{"formula": "free pair of neutral sodium and rhenium atoms", "case": "lowest-energy electronic solution found, vs. two non-interacting atoms", "xc": "scalar-relativistic ωB97M-V", "remark": "not checked against measurements; lacks spin-orbit coupling, which matters here", "interaction energy (0.9 Å apart) [eV]": 149.0, "interaction energy (1 Å apart) [eV]": 97.14, "interaction energy (1.1 Å apart) [eV]": 63.75, "interaction energy (1.2 Å apart) [eV]": 42.41, "interaction energy (1.3 Å apart) [eV]": 28.54, "interaction energy (1.4 Å apart) [eV]": 19.12}
{"formula": "free pair of neutral copper and cesium atoms", "case": "lowest-energy electronic solution found, vs. two non-interacting atoms", "xc": "scalar-relativistic ωB97M-V", "remark": "not checked against measurements", "interaction energy (0.8 Å apart) [eV]": 444.4, "interaction energy (0.9 Å apart) [eV]": 267.5, "interaction energy (1 Å apart) [eV]": 163.6, "interaction energy (1.1 Å apart) [eV]": 102.5, "interaction energy (1.2 Å apart) [eV]": 65.70, "interaction energy (1.3 Å apart) [eV]": 42.69}
{"formula": "free pair of neutral copper and barium atoms", "case": "lowest-energy electronic solution found, vs. two non-interacting atoms", "xc": "scalar-relativistic MP2", "remark": "not checked against measurements", "interaction energy (1 Å apart) [eV]": 161.3, "interaction energy (1.1 Å apart) [eV]": 100.9, "interaction energy (2 Å apart) [eV]": 1.273, "interaction energy (2.2 Å apart) [eV]": -0.192, "interaction energy (2.4 Å apart) [eV]": -0.932}
{"formula": "free pair of neutral calcium and niobium atoms", "case": "lowest-energy electronic solution found, vs. two non-interacting atoms", "xc": "scalar-relativistic CCSD(T)", "remark": "not checked against measurements; less sure, as one determinant describes the pair poorly", "interaction energy (2 Å apart) [eV]": 1.940, "interaction energy (2.2 Å apart) [eV]": 0.634, "interaction energy (2.4 Å apart) [eV]": -0.082}
{"formula": "free pair of neutral lutetium and hafnium atoms", "case": "lowest-energy electronic solution found, vs. two non-interacting atoms", "xc": "scalar-relativistic PBE0", "remark": "not checked against measurements", "interaction energy (0.4 Å apart) [eV]": 9724.3, "interaction energy (0.45 Å apart) [eV]": 6732.8, "interaction energy (0.5 Å apart) [eV]": 4772.5, "interaction energy (0.6 Å apart) [eV]": 2445.9, "interaction energy (0.7 Å apart) [eV]": 1308.4, "interaction energy (0.8 Å apart) [eV]": 736.7}
{"formula": "free pair of neutral manganese and zinc atoms", "case": "lowest-energy electronic solution found, vs. two non-interacting atoms", "xc": "scalar-relativistic Hartree-Fock", "remark": "not checked against measurements", "interaction energy (0.6 Å apart) [eV]": 636.0, "interaction energy (0.7 Å apart) [eV]": 367.8, "interaction energy (0.8 Å apart) [eV]": 227.5, "interaction energy (0.9 Å apart) [eV]": 146.5, "interaction energy (1 Å apart) [eV]": 96.32, "interaction energy (1.1 Å apart) [eV]": 63.89}
{"formula": "free pair of neutral helium and cesium atoms", "case": "lowest-energy electronic solution found, vs. two non-interacting atoms", "xc": "scalar-relativistic ωB97M-V", "remark": "not checked against measurements", "interaction energy (1.4 Å apart) [eV]": 9.528, "interaction energy (1.5 Å apart) [eV]": 7.002, "interaction energy (1.6 Å apart) [eV]": 5.115, "interaction energy (1.8 Å apart) [eV]": 2.682, "interaction energy (2 Å apart) [eV]": 1.386, "interaction energy (2.2 Å apart) [eV]": 0.718}
{"formula": "free pair of neutral titanium and cobalt atoms", "case": "lowest-energy electronic solution found, vs. two non-interacting atoms", "xc": "scalar-relativistic MP2", "remark": "not checked against measurements; far from CCSD(T), as second order isn't enough", "interaction energy (1.1 Å apart) [eV]": 23.55, "interaction energy (1.4 Å apart) [eV]": -5.265}
{"formula": "free pair of neutral ruthenium and lanthanum atoms", "case": "lowest-energy electronic solution found, vs. two non-interacting atoms", "xc": "scalar-relativistic r²SCAN", "remark": "not checked against measurements", "interaction energy (0.8 Å apart) [eV]": 656.3, "interaction energy (0.9 Å apart) [eV]": 410.1, "interaction energy (1 Å apart) [eV]": 251.8}
{"formula": "free pair of neutral boron and cobalt atoms", "case": "lowest-energy electronic solution found, vs. two non-interacting atoms", "xc": "scalar-relativistic CCSD(T)", "remark": "not checked against measurements", "interaction energy (0.8 Å apart) [eV]": 46.79, "interaction energy (0.9 Å apart) [eV]": 25.43, "interaction energy (1 Å apart) [eV]": 13.57, "interaction energy (1.1 Å apart) [eV]": 6.739, "interaction energy (1.2 Å apart) [eV]": 2.703, "interaction energy (1.3 Å apart) [eV]": 0.332}
{"formula": "free pair of neutral helium and calcium atoms", "case": "lowest-energy electronic solution found, vs. two non-interacting atoms", "xc": "scalar-relativistic CCSD(T)", "remark": "not checked against measurements", "interaction energy (0.05 Å apart) [eV]": 8188.9, "interaction energy (0.07 Å apart) [eV]": 5230.0, "interaction energy (0.1 Å apart) [eV]": 3121.6, "interaction energy (0.125 Å apart) [eV]": 2210.6, "interaction energy (0.15 Å apart) [eV]": 1649.8, "interaction energy (0.2 Å apart) [eV]": 1020.1}
{"formula": "free pair of neutral selenium and rubidium atoms", "case": "lowest-energy electronic solution found, vs. two non-interacting atoms", "xc": "scalar-relativistic ωB97M-V", "remark": "not checked against measurements", "interaction energy (2.2 Å apart) [eV]": -0.099, "interaction energy (2.4 Å apart) [eV]": -1.450}
{"formula": "free pair of neutral molybdenum and tellurium atoms", "case": "lowest-energy electronic solution found, vs. two non-interacting atoms", "xc": "scalar-relativistic Hartree-Fock", "remark": "not checked against measurements", "interaction energy (1.4 Å apart) [eV]": 56.89, "interaction energy (1.5 Å apart) [eV]": 38.63, "interaction energy (1.6 Å apart) [eV]": 26.41, "interaction energy (1.8 Å apart) [eV]": 11.66, "interaction energy (2 Å apart) [eV]": 4.528, "interaction energy (2.2 Å apart) [eV]": 1.236}
{"formula": "free pair of neutral helium and germanium atoms", "case": "lowest-energy electronic solution found, vs. two non-interacting atoms", "xc": "scalar-relativistic MP2", "remark": "not checked against measurements", "interaction energy (0.07 Å apart) [eV]": 7812.1, "interaction energy (0.1 Å apart) [eV]": 4582.7, "interaction energy (0.125 Å apart) [eV]": 3201.6, "interaction energy (0.15 Å apart) [eV]": 2336.3, "interaction energy (0.2 Å apart) [eV]": 1340.2, "interaction energy (0.25 Å apart) [eV]": 823.8}
{"formula": "free pair of neutral selenium and lead atoms", "case": "lowest-energy electronic solution found, vs. two non-interacting atoms", "xc": "scalar-relativistic r²SCAN", "remark": "not checked against measurements", "interaction energy (0.35 Å apart) [eV]": 9566.6, "interaction energy (0.4 Å apart) [eV]": 6613.2, "interaction energy (0.45 Å apart) [eV]": 4670.3, "interaction energy (0.5 Å apart) [eV]": 3328.0, "interaction energy (0.6 Å apart) [eV]": 1786.5, "interaction energy (0.7 Å apart) [eV]": 1038.0}
{"formula": "free pair of neutral ruthenium and cadmium atoms", "case": "lowest-energy electronic solution found, vs. two non-interacting atoms", "xc": "scalar-relativistic CCSD(T)", "remark": "not checked against measurements", "interaction energy (2.6 Å apart) [eV]": -0.395}
{"formula": "an isolated pair of neutral S and Cl atoms", "case": "lowest electronic state found, relative to the separate atoms", "xc": "scalar-relativistic r²SCAN", "remark": "not checked against measurements", "interaction energy (0.15 Å apart) [eV]": 9745.0, "interaction energy (0.2 Å apart) [eV]": 5606.0, "interaction energy (0.25 Å apart) [eV]": 3533.1, "interaction energy (0.3 Å apart) [eV]": 2414.4, "interaction energy (0.35 Å apart) [eV]": 1750.9, "interaction energy (0.4 Å apart) [eV]": 1246.9}
{"formula": "an isolated pair of neutral B and Pd atoms", "case": "lowest electronic state found, relative to the separate atoms", "xc": "scalar-relativistic MP2", "remark": "not checked against measurements", "interaction energy (0.125 Å apart) [eV]": 10506.3, "interaction energy (0.15 Å apart) [eV]": 7617.3, "interaction energy (0.2 Å apart) [eV]": 4503.5, "interaction energy (0.25 Å apart) [eV]": 2873.1, "interaction energy (0.3 Å apart) [eV]": 1890.0, "interaction energy (0.35 Å apart) [eV]": 1283.5}
{"formula": "free pair of neutral molybdenum and cadmium atoms", "case": "lowest-energy electronic solution found, vs. two non-interacting atoms", "xc": "scalar-relativistic MP2", "remark": "not checked against measurements", "interaction energy (0.4 Å apart) [eV]": 5556.4, "interaction energy (0.45 Å apart) [eV]": 3952.1, "interaction energy (0.5 Å apart) [eV]": 2911.4, "interaction energy (0.6 Å apart) [eV]": 1674.1, "interaction energy (0.7 Å apart) [eV]": 984.1, "interaction energy (0.8 Å apart) [eV]": 576.4}
{"formula": "free pair of neutral silicon and calcium atoms", "case": "lowest-energy electronic solution found, vs. two non-interacting atoms", "xc": "scalar-relativistic r²SCAN", "remark": "not checked against measurements", "interaction energy (1 Å apart) [eV]": 80.08, "interaction energy (1.1 Å apart) [eV]": 51.48, "interaction energy (1.2 Å apart) [eV]": 33.18, "interaction energy (1.3 Å apart) [eV]": 21.59, "interaction energy (1.4 Å apart) [eV]": 14.21, "interaction energy (1.5 Å apart) [eV]": 9.455}
{"formula": "free pair of neutral oxygen and lead atoms", "case": "lowest-energy electronic solution found, vs. two non-interacting atoms", "xc": "scalar-relativistic PBE0", "remark": "not checked against measurements", "interaction energy (0.2 Å apart) [eV]": 10296.8, "interaction energy (0.25 Å apart) [eV]": 6403.3, "interaction energy (0.3 Å apart) [eV]": 4143.2, "interaction energy (0.35 Å apart) [eV]": 2796.5, "interaction energy (0.4 Å apart) [eV]": 1963.0, "interaction energy (0.45 Å apart) [eV]": 1417.2}
{"formula": "free pair of neutral titanium and cadmium atoms", "case": "lowest-energy electronic solution found, vs. two non-interacting atoms", "xc": "scalar-relativistic CCSD(T)", "remark": "not checked against measurements", "interaction energy (2.2 Å apart) [eV]": 1.806, "interaction energy (2.4 Å apart) [eV]": 0.975, "interaction energy (2.6 Å apart) [eV]": 0.631}
{"formula": "free pair of neutral helium and bismuth atoms", "case": "lowest-energy electronic solution found, vs. two non-interacting atoms", "xc": "scalar-relativistic PBE0", "remark": "not checked against measurements", "interaction energy (0.1 Å apart) [eV]": 10044.7, "interaction energy (0.125 Å apart) [eV]": 6830.3, "interaction energy (0.15 Å apart) [eV]": 4853.5, "interaction energy (0.2 Å apart) [eV]": 2709.8, "interaction energy (0.25 Å apart) [eV]": 1686.4, "interaction energy (0.3 Å apart) [eV]": 1124.8}
{"formula": "an isolated pair of neutral Br and Ta atoms", "case": "lowest electronic state found, relative to the separate atoms", "xc": "scalar-relativistic ωB97M-V", "remark": "not checked against measurements; lacks spin-orbit coupling, which matters here", "interaction energy (1.1 Å apart) [eV]": 132.2, "interaction energy (1.2 Å apart) [eV]": 86.81, "interaction energy (1.3 Å apart) [eV]": 55.90, "interaction energy (1.4 Å apart) [eV]": 35.51, "interaction energy (1.5 Å apart) [eV]": 21.97, "interaction energy (1.6 Å apart) [eV]": 12.89}
{"formula": "free pair of neutral cesium and lead atoms", "case": "lowest-energy electronic solution found, vs. two non-interacting atoms", "xc": "scalar-relativistic ωB97M-V", "remark": "not checked against measurements; lacks spin-orbit coupling, which matters here", "interaction energy (1.2 Å apart) [eV]": 172.0, "interaction energy (1.3 Å apart) [eV]": 117.4, "interaction energy (1.4 Å apart) [eV]": 81.54, "interaction energy (1.5 Å apart) [eV]": 57.29, "interaction energy (1.6 Å apart) [eV]": 40.53, "interaction energy (1.8 Å apart) [eV]": 20.41}
{"formula": "free pair of neutral molybdenum and xenon atoms", "case": "lowest-energy electronic solution found, vs. two non-interacting atoms", "xc": "scalar-relativistic ωB97M-V", "remark": "not checked against measurements", "interaction energy (0.8 Å apart) [eV]": 651.2, "interaction energy (0.9 Å apart) [eV]": 418.5, "interaction energy (1 Å apart) [eV]": 277.7, "interaction energy (1.1 Å apart) [eV]": 187.2, "interaction energy (1.2 Å apart) [eV]": 127.1, "interaction energy (1.3 Å apart) [eV]": 87.97}
{"formula": "free pair of neutral potassium and lead atoms", "case": "lowest-energy electronic solution found, vs. two non-interacting atoms", "xc": "scalar-relativistic r²SCAN", "remark": "not checked against measurements; lacks spin-orbit coupling, which matters here", "interaction energy (1 Å apart) [eV]": 189.6, "interaction energy (1.1 Å apart) [eV]": 128.4, "interaction energy (1.2 Å apart) [eV]": 88.26, "interaction energy (1.3 Å apart) [eV]": 61.21, "interaction energy (1.4 Å apart) [eV]": 42.69, "interaction energy (1.5 Å apart) [eV]": 29.89}
{"formula": "free pair of neutral iron and barium atoms", "case": "lowest-energy electronic solution found, vs. two non-interacting atoms", "xc": "scalar-relativistic r²SCAN", "remark": "not checked against measurements", "interaction energy (1.3 Å apart) [eV]": 33.30, "interaction energy (1.4 Å apart) [eV]": 20.17, "interaction energy (1.5 Å apart) [eV]": 11.91, "interaction energy (1.6 Å apart) [eV]": 6.804, "interaction energy (1.8 Å apart) [eV]": 1.272, "interaction energy (2 Å apart) [eV]": -0.469}
{"formula": "an isolated pair of neutral N and As atoms", "case": "lowest electronic state found, relative to the separate atoms", "xc": "scalar-relativistic LDA", "remark": "not checked against measurements", "interaction energy (0.4 Å apart) [eV]": 915.3, "interaction energy (0.45 Å apart) [eV]": 650.3, "interaction energy (0.5 Å apart) [eV]": 473.1, "interaction energy (0.6 Å apart) [eV]": 265.8, "interaction energy (0.7 Å apart) [eV]": 159.1, "interaction energy (0.8 Å apart) [eV]": 96.32}
{"formula": "free pair of neutral neon and platinum atoms", "case": "lowest-energy electronic solution found, vs. two non-interacting atoms", "xc": "scalar-relativistic r²SCAN", "remark": "not checked against measurements; lacks spin-orbit coupling, which matters here", "interaction energy (0.9 Å apart) [eV]": 138.5, "interaction energy (1 Å apart) [eV]": 86.30, "interaction energy (1.1 Å apart) [eV]": 53.36, "interaction energy (1.2 Å apart) [eV]": 32.66, "interaction energy (1.3 Å apart) [eV]": 19.83, "interaction energy (1.4 Å apart) [eV]": 12.01}
{"formula": "free pair of neutral potassium and cadmium atoms", "case": "lowest-energy electronic solution found, vs. two non-interacting atoms", "xc": "scalar-relativistic MP2", "remark": "not checked against measurements", "interaction energy (0.3 Å apart) [eV]": 6361.5, "interaction energy (0.35 Å apart) [eV]": 4302.9, "interaction energy (0.4 Å apart) [eV]": 3014.9, "interaction energy (0.45 Å apart) [eV]": 2185.1, "interaction energy (0.5 Å apart) [eV]": 1626.4, "interaction energy (0.6 Å apart) [eV]": 955.7}
{"formula": "neutral Xe atom interacting with a second neutral Xe atom in vacuum", "case": "lowest-energy electronic solution found, vs. two non-interacting atoms", "xc": "scalar-relativistic ωB97M-V", "remark": "the same calculation in r2SCAN missed its lab check on noble gases' repulsion below 80 eV", "interaction energy (3.75 Å apart) [eV]": 0.041, "interaction energy (4 Å apart) [eV]": -0.004}